Q: What does r2SCAN+rVV10 give for Tl2BeCl4 (P21/m)?
A: The calculated direct gap E_g,dir with spin-orbit coupling included is 3.78 eV.

Task: estimate the r2SCAN+rVV10 result for RbAcTe₄ (P4/nbm).
Answer: calculated direct gap E_g,dir with spin-orbit coupling included 1.30 eV

Task: estimate the r2SCAN+rVV10 result for ZnBeTe₂ (Cm).
Answer: calculated direct gap E_g,dir with spin-orbit coupling included 2.34 eV

Task: estimate the r2SCAN+rVV10 result for Tl₃Ba₂PaS₆ (C2/m).
Answer: calculated direct gap E_g,dir with spin-orbit coupling included 1.80 eV

Q: What does r2SCAN meta-GGA give for NaBaYWO₆ (F4̄3m)?
A: The calculated direct gap E_g,dir with spin-orbit coupling included is 2.95 eV.

Task: estimate the r2SCAN+rVV10 result for KSn₃Br₇ (C2/m).
Answer: calculated direct gap E_g,dir with spin-orbit coupling included 2.23 eV

Q: What does r2SCAN meta-GGA give for LiRaZr₂F₁₁ (I4/m)?
A: The calculated direct gap E_g,dir with spin-orbit coupling included is 6.66 eV.

Task: estimate the r2SCAN+rVV10 result for Cs₂PdI₂Cl₄ (I4/mmm).
Answer: calculated direct gap E_g,dir with spin-orbit coupling included 0.93 eV

Task: estimate the r2SCAN+rVV10 result for CsRbSiTe3 (C2/m).
Answer: calculated direct gap E_g,dir with spin-orbit coupling included 1.23 eV

Q: What does r2SCAN+rVV10 give for RbPb3Cl7 (C2/m)?
A: The calculated direct gap E_g,dir with spin-orbit coupling included is 3.11 eV.

Task: estimate the r2SCAN meta-GGA result for HgAl₄O₇ (C2/c).
Answer: calculated direct gap E_g,dir with spin-orbit coupling included 2.74 eV

Task: estimate the r2SCAN+rVV10 result for K₃TlTe₂ (Ibam).
Answer: calculated direct gap E_g,dir with spin-orbit coupling included 1.24 eV

Task: estimate the r2SCAN meta-GGA result for RaSr₅O₆ (C2/m).
Answer: calculated direct gap E_g,dir with spin-orbit coupling included 3.26 eV

Task: estimate the r2SCAN meta-GGA result for ZnSnP₄O₁₂ (C2/c).
Answer: calculated direct gap E_g,dir with spin-orbit coupling included 4.50 eV

Task: estimate the r2SCAN meta-GGA result for HgZnO₂ (Pna2₁).
Answer: calculated direct gap E_g,dir with spin-orbit coupling included 1.70 eV

Q: What does r2SCAN meta-GGA give for AcNpO4(OH)2 (P-1)?
A: The calculated direct gap E_g,dir with spin-orbit coupling included is 1.23 eV.

Q: What does r2SCAN meta-GGA give for CsRb₂K(TeO₃)₂ (P321)?
A: The calculated direct gap E_g,dir with spin-orbit coupling included is 4.02 eV.

Q: What does r2SCAN+rVV10 give for (H₃O)UVO₆ (P2₁/c)?
A: The calculated direct gap E_g,dir with spin-orbit coupling included is 2.10 eV.

Task: estimate the r2SCAN+rVV10 result for TlLaCl₄ (Pnma).
Answer: calculated direct gap E_g,dir with spin-orbit coupling included 3.34 eV

Q: What does r2SCAN+rVV10 give for Tl2GeI2Cl2 (I4/mmm)?
A: The calculated direct gap E_g,dir with spin-orbit coupling included is 1.46 eV.

Task: estimate the r2SCAN+rVV10 result for Ca2Sn2S5 (Cmc21).
Answer: calculated direct gap E_g,dir with spin-orbit coupling included 1.44 eV

Q: What does r2SCAN meta-GGA give for RaSrP₆ (Cm)?
A: The calculated direct gap E_g,dir with spin-orbit coupling included is 0.31 eV.

Task: estimate the r2SCAN meta-GGA result for Ac₂CuSbS₅ (Cmc2₁).
Answer: calculated direct gap E_g,dir with spin-orbit coupling included 0.90 eV

Q: What does r2SCAN meta-GGA give for K3Rh2IrO6 (C2/m)?
A: The calculated direct gap E_g,dir with spin-orbit coupling included is 1.67 eV.